formula, symmetry, theory, specific heat capacity at constant volume cV (T = 298 K) [kJ/(kg K)]
sodalite-type Cd4Al6O12S, -, r2SCAN, 0.486
NaCrSeS, R3m, r2SCAN, 0.495
Cu2ZnSnSeS3, P1, r2SCAN, 0.379
LaY3O6, C2, r2SCAN, 0.410
La(CN2)Cl, P21/m, r2SCAN, 0.431
neodymium orthoantimonate, P21/c, r2SCAN, 0.346
AgCrSe2, R3m, r2SCAN, 0.298
ScAlCr2O6, R3, r²SCAN+U, 0.645
KNiAsO4, R-3, r²SCAN+U, 0.562
Ga2Se2S, Imm2, r²SCAN+rVV10, 0.349
SrZr(PO4)2, P-1, r2SCAN, 0.540
pyrite-type MgTe2, Pa-3, r²SCAN+rVV10, 0.257
CaAl2O(BO3)2, R-3c, r2SCAN, 0.801
NaMnCrF6, P321, r²SCAN+U, 0.772
Ba2Sb2O5, P21/c, r2SCAN, 0.322
LaAlTe3, C2/m, r²SCAN+rVV10, 0.217
Ho2Cu(SO4)2(TeO3)2, P-1, r2SCAN, 0.395
Ga2SiF6, Pnnm, r2SCAN, 0.642
Mg3VO4, P2/c, r²SCAN+U, 0.793
ordered Sc0.125Ga0.875N, Cm, r2SCAN, 0.439
Na5AmO6, C2/m, r2SCAN, 0.545
CaCuGeO4·H2O, P21/c, r2SCAN, 0.625
BaAlSiH, P3m1, r2SCAN, 0.378
AgCuVO4, Pnma, r2SCAN, 0.477